Computed values

1. tetragonal Sc2Rh5CuB2 [P4/mbm, No. 127], Fe_Cu center, 1/4 substitution: hybrid DFT (HSE06) near-Fermi-level density of states (DOS, window half-width ≈ 0.4 eV) 0.308 states/eV per atom, degree of spin polarisation around EF 3.89 %, net μ_spin per cell 5.799 μ_B, largest atomic spin magnetic moment 3.703 μ_B
2. tetragonal RuIrCu2Al8 [P422, No. 89]: DFT (LDA) near-Fermi-level density of states (DOS, window half-width ≈ 0.4 eV) 0.440 states/eV per atom
3. tetragonal LaCoC [P42/mmc, No. 131], Gd_La center, 1/8 substitution: DFT (r2SCAN) (remark: doubtful: the cells may be in different spin or electronic states, so their differences needn't come from the stated change) near-Fermi-level density of states (DOS, window half-width ≈ 0.4 eV) 0.531 states/eV per atom, net μ_spin per cell 13.56 μ_B
4. orthorhombic ordered SrMg0.25Zn0.75 [Pmm2, No. 25]: optPBE-vdW near-Fermi-level density of states (DOS, window half-width ≈ 0.4 eV) 0.931 states/eV per atom
5. hexagonal Hf2S [P63/mmc, No. 194], Mn_Hf center, 1/16 substitution: hybrid DFT (HSE06) near-Fermi-level density of states (DOS, window half-width ≈ 0.4 eV) 0.231 states/eV per atom, degree of spin polarisation around EF -1.99 %, net μ_spin per cell 4.53 μ_B, largest atomic spin magnetic moment 4.406 μ_B
6. 6R-TaS2 [R3m]: DFT (LDA) near-Fermi-level density of states (DOS, window half-width ≈ 0.4 eV) 0.526 states/eV per atom
7. Sc3RhAu2 [P4/mmm]: hybrid DFT (HSE06) near-Fermi-level density of states (DOS, window half-width ≈ 0.4 eV) 0.456 states/eV per atom
8. trigonal MgYAu2Zn2 [P-3m1, No. 164]: r2SCAN+SOC near-Fermi-level density of states (DOS, window half-width ≈ 0.4 eV) 0.435 states/eV per atom
9. Sc3Au2CuZn3 [P31m], neutral Au vacancy, 27-atom cell: DFT (PBEsol) near-Fermi-level density of states (DOS, window half-width ≈ 0.4 eV) 0.670 states/eV per atom
10. rhombohedral BaNi4O8 [R-3m, No. 166]: DFT (LDA) near-Fermi-level density of states (DOS, window half-width ≈ 0.4 eV) 0.644 states/eV per atom, degree of spin polarisation around EF 38.10 %, largest atomic spin magnetic moment 1.009 μ_B
11. Nb4SnC2P [P-6m2], In substituting for Sn, 1 in 4: DFT (r2SCAN) near-Fermi-level density of states (DOS, window half-width ≈ 0.4 eV) 0.413 states/eV per atom
12. hexagonal PdTe, Bi_Pd center, x_Bi = 12.5%: MS1 near-Fermi-level density of states (DOS, window half-width ≈ 0.4 eV) 0.532 states/eV per atom